Calculated properties

* C15 ZrV2(311) slab in No. 227: DFT (PBEsol) surface energy 2.20 J/m^2
* orthorhombic Au1 Pd2 Ra2 in No. 63: DFT (r2SCAN) average volume per atom 30.5 A^3/atom
* Ti2Os4ZnSi in R-3m: DFT (r2SCAN) net spin moment 0.00 μ_B/atom
* tetragonal Al1 Au5 Cu4 in No. 83: DFT (r2SCAN) K_0 156 GPa
* orthorhombic Al1 Ga1 N2 in No. 31, wavelength: 248, thickness: 2000, diameter: 50, bias: 3, gap: HSE06, bands: semilocal, shift: 0.74: HSE06, with r2SCAN's spin-orbit correction and a shift set by hand (remark: with an input set by hand) calculated band gap energy E_g of the photodiode material 4.80 eV
* Cs4BaSr3Sb3AsO12 in R3: G0W0@r2SCAN (with r2SCAN's spin-orbit coupling added) calculated lowest direct G₀W₀ quasiparticle gap including SOC 5.72 eV, calculated energy difference between the lowest direct and fundamental quasiparticle gaps (G₀W₀ including spin–orbit coupling) 0.08 eV
* rhombohedral Ca1 O12 Ta2 Ti2 Zn2 in No. 148: hybrid DFT (HSE06) ion-clamped dielectric constant 4.16, lowest zone-centre optical mode frequency 64 cm⁻¹, highest phonon frequency at Γ with the non-analytical term correction 784 cm⁻¹
* monoclinic Fe3 Te3 Tl1 in No. 11: DFT (r2SCAN) formation energy per atom -0.13 eV/atom